Task: estimate the HSE06-D3//r2SCAN+rVV10 result for clean beta-phase Si3N4(0001) substrate after Si2Cl6 adsorption (coverage 0.67 per nm², intact) (remark: not checked against measurements; partly dissociated, with a bond stretched by over 18%; the surface is metastable, as it has a lower form; at best metastable, as a reacted form is lower in r2SCAN+rVV10).
Answer: adsorption energy E_ads (negative = exothermic) -4.45 eV

Task: estimate the rev-vdW-DF2 result for O-precovered Rh(211) (7.5 O per nm²) with adsorbed RhCl(CO)2 (1.07 nm² cell) (remark: this method missed its lab check on clean surfaces; the layer rearranges into a higher form than its reference, and a lower one may exist).
Answer: E_ads (negative if bound) -2.85 eV

Q: What does r2SCAN+rVV10//rev-vdW-DF2 give for MoCl4 adsorbed on Mo(321) precovered with 10.8 O per nm² (1.11 nm² cell) (remark: the same calculation in rev-vdW-DF2 missed its lab check on clean surfaces; the layer rearranges into a higher form than its reference, and a lower one may exist; it may split as it lands)?
A: The E_ads (negative if bound) is -3.54 eV.

Task: estimate the HSE06-D3//r2SCAN+rVV10 result for WCl5 adsorbed on chlorinated monoclinic HfO2(-111), with 2.3 terminal Cl and 6.9 bridging Cl per nm² (coverage 0.76 per nm², intact) (remark: not checked against measurements).
Answer: adsorption energy E_ads (negative = exothermic) -0.93 eV

Q: What does r2SCAN+rVV10 give for EtSH adsorbed on α-cristobalite SiO2(101) with 4.9 OCH3 per nm² (coverage 0.61 per nm², intact) (remark: not checked against measurements; distant slab atoms move, so it may depend on the cell's size; at best metastable, as a reacted form is lower in r2SCAN+rVV10)?
A: The adsorption energy E_ads (negative = exothermic) is -0.44 eV.

Q: What does rev-vdW-DF2 give for tmeda adsorbed on Si-terminated NiSi2(111) precovered with 5.2 Cl per nm² (1.15 nm² cell, tmeda: tetramethylethylenediamine) (remark: this method missed its lab check on clean surfaces)?
A: The E_ads (negative if bound) is -1.42 eV and the change in adsorbate binding energy from the clean surface (positive = weakened, negative = strengthened) is 0.10 eV.

Q: What does RPBE//rev-vdW-DF2 give for O-precovered Ru(0001) (11.8 O per nm²) with adsorbed CH3 (1.02 nm² cell) (remark: the same calculation in rev-vdW-DF2 missed its lab check on clean surfaces)?
A: The E_ads (negative if bound) is -0.94 eV and the change in adsorbate binding energy from the clean surface (positive = weakened, negative = strengthened) is 0.85 eV.